Calculated properties

1. MAX-phase V$_{2}$GaN: r2SCAN density 6.61 g/cm³, energy above competing phases 7 meV/atom, cohesive energy 5.11 eV/atom, states at Fermi level 0.68 per eV per atom
2. (031) ScO surface (Pmmn): PBEsol surface energy 0.94 J/m²
3. gugiaite (Ca$_{2}$BeSi$_{2}$O$_{7}$): r2SCAN (remark: without LO-TO splitting) highest zone-center phonon 1016 cm⁻¹
4. Bi$_{3}$GeS$_{6}$ (Cmc2$_{1}$): r2SCAN+rVV10 formation energy -0.33 eV per atom
5. (102) stannite-type Cu$_{2}$CdSnTe$_{4}$ surface, slab: large: BEEF-vdW, on RPBE's structures (remark: relaxed again to a volume 9% larger than its try's) adsorption energy of S by BEEF-vdW 0.14 eV
6. (100) CuNbO$_{3}$F surface (P$\bar{1}$): r2SCAN+U surface energy 0.66 J/m²
7. Cu$_{2}$In$_{2}$SeS$_{3}$ (C2): r2SCAN+rVV10 magnetic moment 0.00 μB per atom
8. Ba$_{3}$Rh$_{4}$Ge$_{16}$ (I4/mmm): r2SCAN+rVV10 elongation of the equilibrium shape 1, flatness of the equilibrium shape 1.12, share of the equilibrium shape on its main form of face 21 %, mean surface energy of the equilibrium shape 0.98 J/m², formation energy of a 5 nm particle -0.271 eV per atom, sphericity of the equilibrium shape 0.96
9. Pb7GaZr8O24 (P1): B3LYP density 7.32 g/cm³, energy above competing phases 108 meV/atom
10. ZnIn2SnO6 (R3), start: HSE06: G0W0@HSE06 with spin-orbit coupling calculated band gap 3.73 eV
11. Ga$_{4}$Al$_{2}$O$_{9}$ (C2/m), ion: Cu, by: interstitial, directions: 1: HSE06 (on a learned potential's structures, which DFT didn't relax again where its forces were small, with any size correction from that potential's own relaxations, and in HSE06's lattice) migration barrier for interstitial Cu along the easiest path, by HSE06 0.281 eV
12. Ti6GaSi (P-6m2): r2SCAN magnetic moment 0.00 μB per atom